DFT results

We ran ωB97X-D3(BJ) on the activated complex in the gas-phase protolytic reaction between Ta(CH3O)(CH3)3Cl and CH3OH that yields Ta(CH3O)2(CH3)3 and HCl (S = 0 pathway) and found that its d(Ta–Cl) of the breaking bond is 3.13 Å, its Mayer bond order for the Ta-Cl bond being cleaved is 0.28, its d(H–O) of the breaking bond is 1.23 Å, its Mayer bond order for the H-O bond being cleaved is 0.38, its interatomic distance R(Ta-O) of the incipient bond is 2.05 Å and its Mayer bond order of the incipient Ta···O bond is 0.69.
When the activated complex in the gas-phase protolytic reaction between TaCl4F and HF that yields TaCl3F2 and HCl (S = 0 pathway) is calculated with ωB97X-D3(BJ), the d(Ta–Cl) of the breaking bond is 2.59 Å, the Mayer bond order for the Ta-Cl bond being cleaved is 0.56, the d(H–F) of the breaking bond is 1.20 Å, the Mayer bond order for the H-F bond being cleaved is 0.38, the interatomic distance R(Ta-F) of the incipient bond is 2.09 Å and the Mayer bond order of the incipient Ta···F bond is 0.54.